Computed values

ZrNbGa (No. 129), (100) facet, 7.6 Å film by r2SCAN+D3(BJ)-ATM => workfunction 3.68 eV
TiSi (Cmmm), (100) surface, 9.0 Å film by HSEsol => workfunction 3.93 eV
NbRu5Al4 (No. 123), (101) facet, 8.9 Å film by SG4 => workfunction 4.00 eV
Ni2AuCu8 (No. 12), (001) facet, 16.5 Å film by HSE06 => workfunction 4.25 eV
Mg6RhAg (No. 139), (100) facet, 6.8 Å film by HSE06 => workfunction 3.78 eV
SrAg2GaSn (Imm2), (010) surface, 6.7 Å film by PBEsol => workfunction 3.79 eV
TaMo5 (No. 164), (10-10) facet, 11.6 Å film by HSE06 => workfunction 3.96 eV
LaPdSn (No. 189), (10-10) facet, 6.6 Å film by PBEsol => workfunction 2.78 eV
FeCoPt (No. 107), (100) facet, 6.7 Å film by r2SCAN => workfunction 4.40 eV
ScRuSi (P-62m), (10-10) surface, 17.8 Å film by HSE06 (remark: doubtful) => workfunction 4.05 eV
Fe3Pt (No. 139), (100) facet, 7.3 Å film by PBEsol => workfunction 4.73 eV
YHfCu4 (No. 123), (110) facet, 9.4 Å film by AM05 => workfunction 3.23 eV
CaPdIn2, (001) surface slab, about 8 Å thick by r2SCAN => workfunction 3.92 eV
ZrPdIn2 (Cmcm), (001) surface, 3.5 Å film by HSE06 => workfunction 3.98 eV
MgAgBi, (110) film, about 12 Å thick by PBEsol => workfunction 4.12 eV
MoCr (Pm-3m), (110) surface, 8.4 Å film by PBEsol => workfunction 4.76 eV
Mg3RuPd2Sn3 (No. 189), (10-10) facet, 19.7 Å film by r2SCAN => workfunction 4.35 eV
TaNbGe (Pnma), (001) surface, 12.7 Å film by r2SCAN => workfunction 4.27 eV
Y2Sc4Sn3O2 (No. 139), (101) facet, 4.3 Å film by HISS => workfunction 2.96 eV
In2AlN3 (No. 164), (11-20) facet, 9.4 Å film by r2SCAN+D4 => workfunction 4.64 eV
ScPt2Zn2Ga2 (No. 166), (0001) facet, 13.8 Å film by PBEsol => workfunction 3.98 eV
Ti2Au2C (No. 166), (10-11) facet, 5.2 Å film by AM05 => workfunction 3.59 eV
HfGe (Fm-3m), (001) surface, 21.5 Å film by HSE06 => workfunction 4.42 eV
CsBiN (No. 12), (110) facet, 9.2 Å film by LDA => workfunction 2.28 eV
WAl, (001) film, about 11 Å thick, with Ni for the outermost Al by MS-B86bl => workfunction 4.05 eV
BaIrO3 (P63mc), (10-10) surface, 9.9 Å film by r2SCAN => workfunction 2.92 eV
MgVN2 (R-3m), (11-20) surface, 4.3 Å film by PBEsol => workfunction 3.77 eV
Hf2Pt2GaBi, (110) surface slab, about 9 Å thick, with P for the outermost Bi by PBEsol => workfunction 4.23 eV
RhCoPt2 (No. 166), (11-20) facet, 6.7 Å film by r2SCAN (remark: doubtful) => workfunction 4.79 eV
YRh3P (No. 107), (100) facet, 5.9 Å film by r2SCAN => workfunction 4.20 eV
half-Heusler HfPtPb, (110) facet, 11.3 Å film by r2SCAN+SOC => workfunction 4.23 eV
Rb2TcCl2Br4 (No. 139), (101) facet, 11.7 Å film by LDA => workfunction 5.08 eV